DFT results

[PBEsol] LaAu2Si2 (I4/mmm): mean density of states in a window of roughly ±0.2 eV centred on EF = 0.273 states/eV per atom